Computed values

At the r²SCAN+rVV10 level, ordered GeS0.25Se0.5Te0.25 (Pm, no. 6) ((001) in-plane biaxial strain of +2%) shows an effective mass of electrons of 0.23 m₀.
At the DFT (PBEsol) level, ordered Ge0.75Si0.25O2 (R-3, no. 148) ((0001) in-plane biaxial strain of -2.4%) (remark: without LO-TO splitting) shows a highest Γ-point phonon frequency of 787 cm^-1.